formula	space group	functional	result
F6 Sr1 V2	P3̄1m	r2SCAN+U	distance between the nearest vanadium and fluorine atoms 2.09 Å; distance between the nearest strontium and fluorine atoms 2.43 Å
Cs5 Np1 Se6	C2/m	r2SCAN+rVV10	distance between the nearest neptunium and selenium atoms 2.69 Å; distance between the nearest cesium and selenium atoms 3.49 Å
Hf1 Ir1 Rh1	P6₃/mmc	r²SCAN	distance between the nearest hafnium and rhodium atoms 2.58 Å; nearest-neighbour Ir–Ir distance 2.74 Å
F1 S2 Sb1 Sr1	P4/nmm	r2SCAN+rVV10	distance between the nearest antimony and sulfur atoms 2.38 Å; distance between the nearest strontium and fluorine atoms 2.46 Å
La2MgAlTe5	Cmc21	r2SCAN+rVV10	distance between the nearest aluminum and tellurium atoms 2.58 Å; distance between the nearest magnesium and tellurium atoms 2.87 Å; distance between the nearest lanthanum and tellurium atoms 3.25 Å
Br1 Hg1 I1 In2	C2/m	r2SCAN+rVV10	distance between the nearest indium and bromine atoms 2.88 Å; nearest-neighbour Hg–Hg distance 3.02 Å; distance between the nearest mercury and indium atoms 3.11 Å; distance between the nearest indium and iodine atoms 3.16 Å
YMnAu4	P4/mmm	r²SCAN	nearest-neighbour Au–Au distance 2.74 Å; distance between the nearest manganese and gold atoms 2.83 Å; distance between the nearest yttrium and gold atoms 3.00 Å
Cd1 K2 O6 P2	C2/m	r²SCAN	distance between the nearest phosphorus and oxygen atoms 1.53 Å; distance between the nearest cadmium and oxygen atoms 2.28 Å; distance between the nearest potassium and oxygen atoms 2.78 Å
Mo2 Pd6 Pt1	C2/m	r²SCAN	nearest-neighbour Mo–Mo distance 2.60 Å; nearest-neighbour Pd–Pd distance 2.69 Å; distance between the nearest molybdenum and palladium atoms 2.71 Å; distance between the nearest palladium and platinum atoms 2.74 Å
Cu1 Na4 O6 Po1	C2/c	r2SCAN+U	distance between the nearest copper and oxygen atoms 1.99 Å; distance between the nearest polonium and oxygen atoms 2.00 Å; distance between the nearest sodium and oxygen atoms 2.24 Å
La1 Pu2 Te6 Tl3	C2/m	r2SCAN+rVV10	distance between the nearest plutonium and tellurium atoms 3.15 Å; distance between the nearest lanthanum and tellurium atoms 3.21 Å; distance between the nearest thallium and tellurium atoms 3.42 Å
Ba2 O9 Rb14	P3̄	r2SCAN+rVV10	distance between the nearest barium and oxygen atoms 2.55 Å; distance between the nearest rubidium and oxygen atoms 2.81 Å
Ba1 Ce1 O8 V2	P3̄m1	r²SCAN	distance between the nearest vanadium and oxygen atoms 1.64 Å; distance between the nearest cerium and oxygen atoms 2.23 Å; distance between the nearest barium and oxygen atoms 2.83 Å
Na3Ca4(PO4)3(TeO3)	P63	r²SCAN	distance between the nearest phosphorus and oxygen atoms 1.53 Å; distance between the nearest tellurium and oxygen atoms 1.88 Å; distance between the nearest calcium and oxygen atoms 2.33 Å; distance between the nearest sodium and oxygen atoms 2.33 Å
Se3 Tl1	Aea2	r2SCAN+rVV10	nearest-neighbour Se–Se distance 2.33 Å; distance between the nearest thallium and selenium atoms 3.07 Å
Fe14CoZn	Cmmm	r²SCAN	distance between the nearest iron and cobalt atoms 2.46 Å; nearest-neighbour Fe–Fe distance 2.46 Å; distance between the nearest iron and zinc atoms 2.48 Å